{"formula": "MoSi₂", "sg": "I4/mmm", "case": "C11b structure, at a fixed hydrostatic pressure of 8 GPa", "xc": "RPBE", "lattice constant a [Å]": 3.187, "lattice constant c [Å]": 7.816, "experiment": "MoSi2 (tetragonal CaC2 type, I4/mmm) at ambient pressure: a = 3.2, c = 7.861 Å"}
{"formula": "Hf₅NiSn₃", "sg": "P6₃/mcm", "case": "r2SCAN-optimized geometry", "xc": "r2SCAN + SOC + Boltzmann transport with a constant mean free path", "remark": "not checked against measurements", "transverse orbital magnetoresistance Δρ/ρ (averaged over three axes, with field times mean free path at 100 T nm) [%]": 4.0, "transverse orbital magnetoresistance Δρ/ρ (averaged over three axes, with field times mean free path at 1000 T nm) [%]": 94, "longitudinal orbital magnetoresistance Δρ/ρ (averaged over three axes, with field times mean free path at 100 T nm) [%]": 2.2, "longitudinal orbital magnetoresistance Δρ/ρ (averaged over three axes, with field times mean free path at 1000 T nm) [%]": 36}
{"formula": "zinc-blende GeSi", "sg": "F4̄3m", "case": "As incorporated on the Si sublattice", "xc": "HSE06 hybrid DFT", "distance from the As atom to its nearest neighbour, Ge (charge 0) [Å]": 2.49, "displacement of the As atom from the lattice site (charge 0) [Å]": 0.02}
{"formula": "the gas-phase reaction WCl6 + SiH4 → WHCl5 + SiH3Cl", "xc": "ωB97M(2)//PBE0-D3(BJ)", "remark": "not checked against measurements", "reaction enthalpy at 298 K [kJ/mol]": -3.8}
{"formula": "gaseous tBuCHO", "case": "name: 2,2-dimethylpropanal", "xc": "ωB97X-D3(BJ)", "shortest C-H bond length [Å]": 1.100, "longest C-H bond length [Å]": 1.122, "shortest C-C bond length [Å]": 1.523, "longest C-C bond length [Å]": 1.539, "C-O bond length [Å]": 1.205}
{"formula": "the bcc Mo(110) / 7 atomic planes of Ti-terminated rock-salt TiN(111) / bcc Mo(110) junction", "case": "listed from the bottom up, matched at 10:9:10 surface cells, strained by up to 0.9%, close-packed rows parallel", "xc": "r2SCAN meta-GGA", "remark": "an idealized interface", "interlayer spacing (between the TiN and the upper Mo) [Å]": 2.34, "shortest N-Mo distance (between the TiN and the upper Mo) [Å]": 3.57, "shortest Ti-Mo distance (between the TiN and the upper Mo) [Å]": 2.71}
{"formula": "gas-phase ion-pair formation e⁻ + ZnCl(OiPr) → ZnCl⁻ + OiPr⁺ (rearranged) + e⁻", "xc": "B2GP-PLYP-D3(BJ)//ωB97X-D3(BJ)", "remark": "not checked against measurements", "thermochemical threshold energy at 0 K [eV]": 7.14}
{"formula": "amorphous Al₂O₃ film surface with an areal OH density of 7.2/nm²", "case": "reaction MoF6 → MoF5* + F* at a full inhibitor layer of ethanol (bound by EtOH + OH* → C2H5O* + H2O; 5.4 per nm²), less one molecule per cell,, 1.11 nm² surface unit cell, gas-phase pressure of 10 Pa", "xc": "transition-state theory on optB88-vdW//r2SCAN+rVV10", "remark": "not checked against measurements; one patch of a glass that a learned potential made; other bonds change too; the product can fall back, so it assumes a further step that takes 1 s; the slab has a lower form; with estimated vibrations", "log10 of the net rate per site in s⁻¹, ignoring competing reactions (250 °C)": -6.9, "log10 of the net rate per site in s⁻¹, ignoring competing reactions (400 °C)": -6.0, "log10 of the net rate per site in s⁻¹, ignoring competing reactions (550 °C)": -7.0}
{"formula": "Si", "case": "Zn–Zn defect pair (Zn_Si–Zn_Si), charge -1, spin 1/2, about C2h symmetry, nucleus: Zn with 3 Si at 2.33 to 2.38 Å and 1 Zn at 2.87 Å, part of the defect, 2.38 Å from the atom with the most spin, mean of 2 alike", "xc": "DD-PBE0 on HSE06 geometries", "remark": "probably depends on the cell's size", "quadrupole coupling eQVzz/h of ⁶⁷Zn [MHz]": 58.4, "net spin on the atom (in its Voronoi cell) [electrons]": 0.055}
{"formula": "model native oxide of Cu: Cu₂O(100), bridging OH coverage 5.6 per nm²", "case": "reaction O-H* + MoOCl4 → O-MoOCl3* + HCl, 1.43 nm² supercell", "xc": "rev-vdW-DF2//r2SCAN+rVV10", "remark": "r2SCAN+rVV10 missed its lab check on barriers; a spin crossing wasn't calculated; an electron probably moves on adsorption", "activation barrier (from the adsorbed state) [eV]": 0.63}
{"formula": "elementary step *Al(acac)I → *AlI + *acac over Al/Sc-terminated Al₃Sc(111)", "case": "acac: acetylacetonate", "xc": "harmonic transition-state theory on rev-vdW-DF2", "remark": "this method missed its lab check on barriers; DFT didn't follow the whole path", "log10 of the forward rate constant in s⁻¹ (200 °C)": 4.6, "log10 of the forward rate constant in s⁻¹ (300 °C)": 6.3, "log10 of the forward rate constant in s⁻¹ (400 °C)": 7.5, "log10 of the backward rate constant in s⁻¹ (300 °C, per site at unit coverages)": 7.9}
{"formula": "alpha-Ti", "case": "migration of the Zn_Ti–Vac_Ti pair, path: the lowest for long-range travel within one plane", "xc": "GGA-PBEsol", "remark": "a rival form or path lies close; this method missed its lab check", "migration volume (positive if pressure raises the barrier) [Å³]": 1.9, "slope of the migration barrier with tensile biaxial strain in the (001) plane [meV/%]": -65, "slope of the migration barrier with tensile strain under uniaxial stress along [100] (minimum over orientations) [meV/%]": -58, "slope of the migration barrier with tensile strain under uniaxial stress along [100] (maximum over orientations) [meV/%]": 60}
{"formula": "AlN", "sg": "P6₃mc", "case": "IDB* configuration of the (101̄0) inversion domain boundary, stretched by 3% perpendicular to the plane, with the work term for that constant stress included", "xc": "HSE06 on r2SCAN geometries", "remark": "not checked against measurements", "fault energy [mJ/m²]": 203}
{"formula": "MgO", "case": "vacancy–H defect pair (Vac_Mg–Hᵢ), minimum-energy configuration at every charge state", "xc": "HSEsol", "remark": "not checked against measurements", "transition level above valence band (0/-1) [eV]": 0.68, "pressure coefficient of the transition level's height above the valence band (0/-1) [meV/GPa]": 4, "pressure coefficient of the transition level's depth below the conduction band (0/-1) [meV/GPa]": 59}
{"formula": "dissociative ionization of gas-phase HfCl₂I by electron impact to give HfCl₂⁺ + I + 2e⁻", "xc": "CCSD(T)//ωB97X-D3(BJ)", "remark": "not checked against measurements", "thermochemical threshold energy at 0 K [eV]": 11.17}
{"formula": "amorphous Ga-Zn oxide (Ga:Zn = 1:5)", "case": "interstitial H (charge 0; as H on metal; nearest metals Zn at 1.8 Å, Zn at 1.8 Å, Zn at 2.7 Å, Zn at 2.9 Å and Zn at 2.9 Å)", "xc": "LAK on r2SCAN geometries", "remark": "not checked against measurements; a learned potential made the glass; this form is never the stable one in HSE06", "standard deviation of the whole ESR pattern from In, Ga and H hyperfine splittings [mT]": 11.6, "standard deviation of the whole ESR pattern from In, Ga and H hyperfine splittings (without the nucleus that adds most) [mT]": 0.5, "participation ratio of the spin (as a share of a cell of about 150 atoms)": 0.067}
{"formula": "Nb", "xc": "r2SCAN + Boltzmann transport with electron-phonon scattering", "remark": "the phonons aren't converged", "phonon-limited resistivity at 295 K [μΩ cm]": 19.6, "electron mean free path at 295 K, as ρλ over the phonon-limited resistivity [nm]": 2.02}
{"formula": "aqueous cleavage of the Si-O bond of Si(SiH3)3-OH (a cluster model of silicon) by HF2⁻", "case": "3 extra explicit H2O, [etchant] = 1 M, associative pathway", "xc": "LC-ωPBE-D3(BJ)/SMD//B3LYP-D4", "remark": "this method missed its lab check", "Gibbs energy barrier at 25 °C (largest rise from the reactants or any minimum reached first) [kJ/mol]": 61.9, "log10 of the Eyring rate per bond in s⁻¹ (25 °C, 1 mol/L of etchant)": 1.9}
{"formula": "β-Si3N4(0001) with 6.0 OH and 6.0 NH per nm²", "case": "reaction O-H* + MoF6 → O-MoF5* + HF, 1.50 nm² cell, gas at 10 Pa", "xc": "transition-state theory on optB88-vdW//r2SCAN+rVV10", "remark": "r2SCAN+rVV10 missed its lab check on sticking probabilities; includes a surface proton's move; the slab has a lower form", "Arrhenius activation energy of the reaction from the adsorbed state (250 °C) [eV]": 1.01, "log10 of the rate constant of the reaction from the adsorbed state in s⁻¹ (250 °C)": 3.5}
{"formula": "a-InGaZnO₄ (cooling rate 3 K/ps)", "case": "O atom (neighbours Ga at 1.84 Å (which has 4 O), Ga at 1.86 Å (4 O), Zn at 2.07 Å (5 O); H at 2.27 Å; 2.27 Å from the defect) at interstitial H (charge -1; as H on metal; nearest metals In at 1.8 Å, Ga at 1.9 Å, Ga at 2.5 Å, Ga at 2.8 Å and In at 3.8 Å)", "xc": "LAK on r2SCAN geometries", "remark": "such values missed their lab check; a learned potential made the glass; usually not the lowest form at this charge; includes a lasting rearrangement of the glass", "quadrupole coupling C_Q of ¹⁷O [MHz]": -3.48, "field-gradient asymmetry η": 0.67}
{"formula": "interstitial C at the asymmetric 53° (12 -10 -2 3)/(-4 -6 10 13) grain boundary in hcp Ru", "case": "123 sites prescreened with a machine-learned potential, this one at rank 50 from the most stable, 0.77 solute atoms per square nanometre", "xc": "GGA-PBEsol", "remark": "not checked against measurements", "segregation energy from its most stable site in bulk Ru (negative if bound) [eV]": -0.47}
{"formula": "interstitial H in amorphous Ga-Zn-O with an Ga/Zn atomic ratio of 2/1", "case": "number of atoms: 168, sample index: 7", "xc": "HSE06 hybrid DFT", "remark": "a learned potential made the glass; the activation energy is too high, to judge by measurements", "long-range migration barrier from the deepest site (charge +1) [eV]": 1.29}
{"formula": "Ge(111), with one Cl on each top Ge atom", "case": "surface Cl atom (bonded to Ge; level with the surface's top heavy atom; one of 9 alike)", "xc": "r2SCAN+rVV10", "bond length Cl-Ge [Å]": 2.15}
{"formula": "the aqueous cleavage of the Si-Si bond of SiH(GeH3)(SiH3)-SiH3 (a cluster model of SiGe) by HF", "case": "3 further explicit waters, etchant at 1 mol/L, associative path", "xc": "LC-ωPBE-D3(BJ)/SMD//B3LYP-D4", "remark": "this method missed its lab check; in ωB97M-V/SMD it lies below a neighboring minimum, so is no barrier from that side", "Gibbs energy of the first transition state relative to the separated reactants (Si-F forms and 2 H transfers, 25 °C) [kJ/mol]": 85.1}